PbThMo₁₀Re₂Se₄S₁₂ (P1̄), temperature: 300 by HSE -> lattice thermal conductivity along c at 300 K by the Boltzmann equation in HSE06 0.97 W/(m K)
CuVF₆ (P1̄) by Boltzmann equation in r2SCAN -> share of the lattice thermal conductivity that is tunnelling between modes at 300 K by the Boltzmann equation in r2SCAN 9.24 %, mean width of the phonons, as a share of their frequency, in r2SCAN at 300 K 3.4 %
LuMgAu₂Sn₂ (P4̄m2) by r²SCAN -> theoretical band gap 0.0 eV
Fe₂NiH (Immm) by r²SCAN -> volume 9 Å³/atom
ScSiSe₃ (P3̄1m), start: r²SCAN, carriers: holes by G0W0@r2SCAN, with spin-orbit coupling where it matters, averaged at 300 K, over all directions -> mean hole mass by G0W0 1.55 mₑ
MgNb₆O₁₆ (P1) by GGA-PBEsol -> magnetic moment 0.0 μB/atom
CaPt₄Sn₁₂ (Im3̄) by r²SCAN -> density 8.78 g/cm³, energy above competing phases 34 meV/atom, cohesive energy 4.11 eV/atom, states at Fermi level 0.46 per eV per atom
HfO2 (Pnma) by HSE -> theoretical band gap 6.4 eV [measured: HfO2 (phase not stated): band gap = 6.0 eV (gate dielectric)]
TlNbO₂F₂ (Cc) by HSE -> theoretical least direct gap 4.14 eV
ScMoBC (Cmcm) by GGA-PBEsol -> bulk modulus 232 GPa
delafossite AuAlO₂ (R3̄m) by r2SCAN+rVV10 -> shear modulus 77 GPa, Young's modulus 206 GPa
LaAcSb2 (R-3m) by HSE -> theoretical band gap 0.0 eV
La₃B₁₅H₂ (I4/mmm) by r²SCAN -> formation energy -0.6 eV/atom
CuAl₂Si₂As₅ (C2) by Boltzmann equation in the hybrid HSE06 -> ratio of the best direction's lattice thermal conductivity to the worst's at 300 K by the Boltzmann equation in HSE06 1.13, lattice thermal conductivity in its worst direction at 300 K by the Boltzmann equation in HSE06 22.08 W/(m K), mean width of the phonons, as a share of their frequency, at 300 K by the Boltzmann equation in HSE06 0.45 %, mean lattice thermal conductivity in HSE06 at 300 K 23.5 W/(m K)
PrNdW₂N₆ (Pc), (112̄) surface plane by r²SCAN (remark: may be polar) -> surface energy 1.6 J/m2
Al₄ZrCN₄ (R3m) by r²SCAN -> shear modulus 132 GPa, Young's modulus 327 GPa
Rb4FeCrO8 (P21/m), (102) surface by r²SCAN -> surface energy 0.3 J/m2
Pb2TeSe (I41/amd) by r2SCAN+rVV10 -> magnetic moment 0.0 μB/atom
SrMgBiH (P4/nmm) by HSE -> volume 24 Å³/atom
CaSb₂Te₄ (R3̄m), temperature: 600, bands: hse06, carriers: holes, doping: 19 by AMSET without the carriers' screening of phonons (r2SCAN's bands fitted to HSE06's, with spin-orbit coupling) -> mobility of holes at 600 K by AMSET 24 cm²/(V s), mobility of holes at 600 K by AMSET along the second-best axis 31 cm²/(V s), share of polar phonons in the pure crystal's scattering of holes at 600 K 94 %, rate at which polar phonons scatter holes in the pure crystal at 600 K 138.3 per ps, mobility with 10¹⁹ holes per cm³ at 600 K by AMSET 21 cm²/(V s), conductivity with 10¹⁹ holes per cm³ at 600 K by AMSET 34 S/cm
In₄GeTe₅ (I4/m), (121) surface plane by r2SCAN+rVV10 -> surface energy 0.4 J/m2
filled skutterudite CeFe₄P₁₂ (Im3̄) by HSE -> share of the heat-carrying phonons' scattering that is by four-phonon collisions at 300 K by the Boltzmann equation in HSE06 3.3 %
ordered Ga₀.₅Al₁.₅Se₃ (P3) by r²SCAN -> volume 33 Å³/atom
Hf₃Co₂Cu₂Sb₄ (P4̄m2), temperature: 300, bands: hse06, carriers: electrons, doping: 19 by AMSET without the carriers' screening of phonons (r2SCAN's bands fitted to HSE06's, with spin-orbit coupling) -> mobility of electrons at 300 K by AMSET 318 cm²/(V s), mobility of electrons at 300 K by AMSET along the second-best axis 461 cm²/(V s), share of polar phonons in the pure crystal's scattering of electrons at 300 K 99 %, rate at which polar phonons scatter electrons in the pure crystal at 300 K 11.1 per ps, mobility with 10¹⁹ electrons per cm³ at 300 K by AMSET 162 cm²/(V s), conductivity with 10¹⁹ electrons per cm³ at 300 K by AMSET 260 S/cm